{"compound": "FeCo2Ga", "space_group": "Fm-3m", "system": "-1.5% uniaxial strain along [111]", "method": "CHGNet 0.3.0 (machine-learned potential)", "remark": "without LO-TO splitting", "ω_max(Γ) [1/cm]": 174}
{"compound": "francium sulfide (Fr₂S₃)", "space_group": "Cmc2₁", "method": "rMS-RPBEl", "remark": "doubtful: it relaxed to a cell whose proportions differ from the given one's by over 8%", "enthalpy of formation [eV/atom]": -0.76}
{"compound": "WMo₂ intermetallic", "space_group": "P-1", "system": "under biaxial strain of -1.5% in the (010) plane", "method": "DFT-r2SCAN", "remark": "without LO-TO splitting", "ω_max(Γ) [1/cm]": 273}
{"compound": "CuZnBi intermetallic", "space_group": "F-43m", "system": "using the CuSnBi cell parameters", "method": "DFT-PBEsol", "average nearest-neighbor distance ⟨d_NN⟩ [angstrom]": 2.847, "average of the 4 shortest interatomic distances from the Zn site [angstrom]": 2.847}
{"compound": "Pb₂Zn₂Se₃Te", "space_group": "R3m", "method": "DFT-HSE06", "calculated bandgap [eV]": 1.15}
{"compound": "AgLaSn intermetallic", "space_group": "P6₃/mmc", "method": "DFT-r2SCAN", "enthalpy of formation [eV/atom]": -0.71}
{"compound": "lithium aluminum sulfide (LiAlS₂)", "space_group": "R-3m", "method": "DFT-PBEsol", "Debye temperature from elastic constants [K]": 571.4}
{"compound": "delafossite PdCoO2", "space_group": "R-3m", "system": "+1.5% uniaxial strain along [0001], other dimensions held", "method": "PET-OMat-S (machine-learned potential)", "lowest Γ-point phonon frequency excluding acoustic modes (imaginary reported as negative) [1/cm]": 155.0}